PBE predicts that half-Heusler IrNbGe has a density of 10.89 g/cm^3, a formation energy ΔEcp relative to the most competing phases of -124 meV atom⁻¹ and a cohesive energy Ec of 6.63 eV/atom.

r2SCAN gives NaMo4O6 in P4/mbm a density of 6.43 g/cm^3, a formation energy ΔEcp relative to the most competing phases of -15 meV atom⁻¹, a cohesive energy Ec of 5.57 eV/atom and a density of states at the Fermi level of 0.31 per eV per atom.

r2SCAN+rVV10 predicts that PbPt3KS2 in R-3m, no. 166 has a density of 9.19 g/cm^3, a cohesive energy Ec of 4.55 eV/atom and a density of states at the Fermi level of 0.666 per eV per atom.

In experiments on RhNaRb2F6 (Fm-3m), the density is 4.42 g/cm³ (elpasolite, powder). r2SCAN gives RhNaRb2F6 in Fm-3m, no. 225 a density of 4.50 g/cm^3, a formation energy ΔEcp relative to the most competing phases of -61 meV atom⁻¹ and a cohesive energy Ec of 3.99 eV/atom.